DFT results

compound  space group  case  theory  remark  result
excess fluorine atom in a-W36Si14N50  -  in one cell, at the highest saddle of the easiest endless path, with nearby atoms Si 1.76, W 2.05, N 2.25 Å away  r²SCAN  a learned potential made the glass; no mode is imaginary here, as the unstable one also moves the host  lowest of the three local vibrational mode (LVM) frequencies of F in the frozen host 188 1/cm; middle of the three F normal-mode frequencies in a rigid host 465 1/cm; fluorine vibrational wavenumber in the fixed host (highest of three modes) 528 1/cm
amorphous oxide with a metal composition of In:Ga:Zn = 1:3:2  -  O atom (of a hydroxyl; neighbours Ga at 1.88 Å (which has 5 O), In at 2.59 Å (6 O); H at 0.968 Å; 0.97 Å from the defect) at interstitial H (charge +1; as a hydroxyl; nearest metals Ga at 2.4 Å, Zn at 2.6 Å, In at 3.0 Å, Ga at 3.1 Å and Zn at 3.3 Å), spectral broadening 1 eV, measured ZnO peak used as the energy calibration standard  r²SCAN with half a core hole  such values missed their lab check; a learned potential made the glass  leading-edge position of the O K-edge XAS at σ_abs = 0.25 Mb 533.41 eV; O K-edge XAS centroid (528–548 eV) 539.71 eV; O K-edge XANES peak energy (peak 1 of 2) 536.6 eV; energy position of oxygen K-edge XANES peak 2 of 2 538.3 eV
amorphous In-Ga mixed oxide with a molar In-to-Ga ratio of 1:5  -  O atom (bonded to 3 Ga; 2.77 Å from the defect) at an O vacancy (charge 0; the missing O was bonded to 3 Ga; nearest metals Ga at 1.4 Å, Ga at 1.7 Å, Ga at 2.1 Å, Ga at 3.1 Å and Ga at 3.6 Å)  LAK on r²SCAN geometries  such values missed their lab check; a learned potential made the glass; the sign means little, as η is near 1  ¹⁷O quadrupole coupling constant (C_Q) -2.67 MHz
bare cubic TaN(100), distorted  -  S atom (in OS; bonded to O, and to Ta of the surface) of reacted SOCl2 (split into OS (on Ta) and 2 × Cl (on Ta)), coverage 0.65 per nm²  r²SCAN ΔSCF on r²SCAN+rVV10 geometries  its lab check passed, but had no case like this; the thin slab distorts; the surface is metastable, as it has a lower form; the slab is probably too thin, so it may be 0.4 eV off; other products may be lower  S 2p3/2 core-level binding energy relative to EF (calibrated against one experimental peak) 162.13 eV
amorphous Ga-Zn mixed oxide with a molar Ga-to-Zn ratio of 2:1  -  Ga atom (bonded to 4 O at 1.81 to 1.94 Å), quenched structure 4, no defects  r²SCAN with semicore states  such values missed their lab check; a learned potential made the glass  gallium-71 quadrupolar coupling C_Q 25.3 MHz
Si2H6* → 2 SiH3* on acac-precovered Ru(0001) (1.9 acac/nm²)  -  1.59 nm² cell, acac: acetylacetonate  harmonic transition-state theory on optB88-vdW//rev-vdW-DF2  the same calculation in rev-vdW-DF2 missed its lab check on clean surfaces' barriers; a bond is so stretched that an adsorbate may be little more than its pieces; the barrier may be too high, as the path starts above the reactants' lowest state; an earlier saddle may be higher  log10 of the backward rate constant in site⁻¹ s⁻¹ at 300 °C and unit coverages 2.0
gas-phase ion-pair formation e⁻ + Zn(dmp)2 → Zn(dmp)⁻ (rearranged) + dmp⁺ (rearranged) + e⁻  -  dmp: 3-dimethylaminopropyl  r²SCAN-D4//ωB97X-D3(BJ)  not checked against measurements  thermochemical threshold at 0 K 7.79 eV
protolytic elimination of CH4 from Ta(CH3)3Cl2 + PH3 to form Ta(CH3)2(PH2)Cl2 in the gas phase  -  -  PW6B95-D3(BJ)//ωB97X-D3(BJ)  the same calculation in ωB97M-V missed its lab check on transition metals' reaction enthalpies  enthalpy change from reactants to products at 298 K -50.2 kJ mol⁻¹
amorphous oxide with a metal composition of In:Ga:Zn = 2:1:3  -  Ga atom (bonded to 5 O; to 4 O without the defect; 2.38 Å from the defect) at an O vacancy (charge +2; the missing O was bonded to 1 Ga and 2 Zn; nearest metals Zn at 2.0 Å, Ga at 2.4 Å, Zn at 2.7 Å, Zn at 2.8 Å and Ga at 3.3 Å)  HSE06 on r²SCAN geometries  such values missed their lab check; a learned potential made the glass; includes a lasting rearrangement of the glass  gallium-71 quadrupolar coupling C_Q -29.1 MHz
β-Si3N4  P63/m  Al on Si's site next to interstitial H, net spin 0 μB at charge 0 and 1 μB at charge -1, in a metastable form at charge -1  r²SCAN  one charge is never the lowest (negative U); one charge would lose its carrier to a band; this method missed its lab check  acceptor level (0/1-) above Ev 5.02 eV; acceptor level (0/1-) below Ec -0.03 eV
α-cristobalite SiO2(101) surface with 4.9 single silanol groups per nm²  -  C atom (in C4H12NO3Si; bonded to 3 H and N; one of 2 alike) of the adsorbed product of the step O-SiMe2(NMe2)* + O3 → O-SiMe(NMe2)(OOOMe)* (earlier: SiMe2(NMe2)2 binds at O-H and loses NMe2 as HNMe2), adsorbed at an areal density of 0.61/nm²  r²SCAN ΔSCF on r²SCAN+rVV10 geometries  its lab check passed, but had no case like this; the product may have lower forms  EB(C 1s) (adsorbate-free surface E_vac = 0, calibrated to one experimental line) 291.07 eV
gas-phase protolysis Pt(MeCp)(CH3)3 + PH3 → Pt(MeCp)(CH3)2(PH2) + CH4  -  -  transition-state theory with Eckart tunneling on r²SCAN-D4//ωB97X-D3(BJ)  the same calculation in ωB97M-V missed its lab check on rates  log10 k at 100 °C (high-pressure limit, k in cm³ molecule⁻¹ s⁻¹) -32.5; log10 k at 200 °C (high-pressure limit, k in cm³ molecule⁻¹ s⁻¹) -28.6; log10 k at 300 °C (high-pressure limit, k in cm³ molecule⁻¹ s⁻¹) -25.9; log10 k at 400 °C (high-pressure limit, k in cm³ molecule⁻¹ s⁻¹) -24.0
Ta2AlC  P63/mmc  F trapped at a vacancy of Ta, F next to 3 Al and 1 Ta  r²SCAN+rVV10 on rescaled r²SCAN geometries  not checked against measurements  Eb of interstitial F to the vacancy (no ZPE, Eb > 0 for attraction) 0.89 eV; F–vacancy binding energy (relative to interstitial F, positive for attraction, with r2SCAN ZPE correction) 0.88 eV
ordered Hf0.5Zr0.5O2  #7  scandium–silicon defect pair (ScHf–SiHf), polar orthorhombic phase, Hf and Zr in alternate (001) planes, charge 0, spin 1/2, about C1 symmetry, nucleus: Hf with 7 O at 2.10 to 2.23 Å, 3.63 Å from the atom with the most spin  PBEsol on HSE06 geometries  a lower, rearranged state exists  net spin within the atom's Voronoi cell 0.000 electrons
added B atom in a-Ti38B25N37  -  relaxed from the largest voids, site-averaged  PBEsol on r²SCAN geometries  not checked against measurements; a learned potential made the glass  E_sol (ref. bulk B) 0.13 eV
cubic Y2O3  #206  substitutional silicon on the yttrium site (SiY), charge 0, spin 1/2, on the Y site with 6 O at a mean 2.28 Å, about C1 symmetry, nucleus: Y with 6 O at 2.20 to 2.65 Å, with the most spin  r²SCAN on HSE06 geometries  hardly checked against measurements for such a metal; this charge is never the stable one; the orbital term is left out, and may be large; the isotropic part lacks core polarization  ⁸⁹Y isotropic hyperfine coupling constant -81.4 MHz; anisotropic ⁸⁹Y hyperfine parameter b (A∥ = a + 2b) -4.48 MHz